First-principles data

We ran GW (G0W0 from r2SCAN) on monoclinic KHoW2O8 (remark: 4f levels left out) and found that its calculated energy band gap is 5.8 eV.

When Y2Ni2Au (#65) is calculated with r²SCAN, the interband ε_2 at 3 eV is 10 and the interband ε_2 at 5 eV is 6.3.

When RbInSnCl6 (P312) is calculated with r2SCAN+rVV10, the mean atoms-in-molecules (AIM) charge on Rb is 0.88 e, the mean atoms-in-molecules (AIM) charge on In is 1.76 e, the mean atoms-in-molecules (AIM) charge on Sn is 1.35 e and the mean atoms-in-molecules (AIM) charge on Cl is -0.67 e.

We ran r²SCAN on Sr5Al5Ge (P-6m2) and found that its free-carrier plasma energy without interband screening is 2.45 eV, its lowest of the three principal unscreened plasma energies is 2.36 eV, its lowest plasmon energy is 11.53 eV, its solar absorptance of an opaque sample is 46 %, its daylight transmission at 10 nm thickness is 24 % and its hyperbolic window width is 0.00 eV.

When LiMnI3 (C2/m) is calculated with r2SCAN+U+rVV10, the ⟨V_Bader⟩(Li) is 4.4 Å³, the ⟨V_Bader⟩(Mn) is 16.4 Å³ and the ⟨V_Bader⟩(I) is 51.9 Å³.

We ran r2SCAN+rVV10 on C12H12N2O4S2 (#15) and found that its DOS effective mass m_d* of the conduction band is 5.5 m_e, its 300 K effective density of conduction-band states N_C is 3.2e+20 per cm³, its gap to the next-higher conduction band is 0.00 eV, its effective mass (holes) is 13 m_e, its hole DOS mass m_dh is 7.6 m_e and its effective density of states in the valence band at 300 K is 5.2e+20 per cm³.

We ran HSE on Li3FeV(PO4)2(OH)2 (#1) and found that its calculated min. direct gap is 2.18 eV.

We ran r²SCAN on Ca2GaGe2 (#127) and found that its plasma frequency is 3.84 eV, its rms Fermi velocity ⟨v_F²⟩^(1/2) is 5.62 ×10⁵ m/s, its figure of merit ρ_0λ is 20.9 ×10⁻¹⁶ Ω m², its minimum plasma energy ħω_p is 3.13 eV, its Drude plasma energy (maximum over directions) is 4.14 eV and its resistivity scaling figure of merit ρλ for the best axis is 20.1 ×10⁻¹⁶ Ω m².

When RhHf3S6 (R-3) is calculated with r²SCAN, the ⟨V_Bader⟩(Rh) is 15.6 Å³, the ⟨V_Bader⟩(Hf) is 12.3 Å³ and the ⟨V_Bader⟩(S) is 24.0 Å³.

When TiCoNiGe (#216) is calculated with r²SCAN, the wavelength of the dip in R(λ) is 620 nm and the minimum reflectance of the dip is 39 %.

When RhPd2Pt9 (#123) is calculated with r²SCAN, the B_0 is 246 GPa.

We ran r2SCAN+rVV10 on BaBiTe2F (P4/nmm) and found that its ρ_calc is 6.56 g/cc.

When Ti4O3F9 (C2) is calculated with r2SCAN+U, the ⟨V_Bader⟩(Ti) is 7.1 Å³, the ⟨V_Bader⟩(O) is 16.3 Å³ and the ⟨V_Bader⟩(F) is 14.8 Å³.

We ran r²SCAN on Ni9Si2Sb (#123) and found that its B_0 is 219 GPa.

We ran r2SCAN+rVV10 on Tl2CaPaTe4 (#10) and found that its maximum local spin magnetic moment μ_spin within a sphere is 0.95 μ_B.

When Cs2SiOSe2 (#12) is calculated with r2SCAN+rVV10, the Cs 5p PDOS per atom integrated over occupied states is 6.0, the centroid of the occupied Cs 5p PDOS (E_VBM = 0) is -7.84 eV, the Si 3p PDOS per atom integrated over occupied states is 1.5, the centroid of the occupied Si 3p PDOS (E_VBM = 0) is -5.00 eV, the O 2p PDOS per atom integrated over occupied states is 5.1 and the centroid of the occupied O 2p PDOS (E_VBM = 0) is -4.38 eV.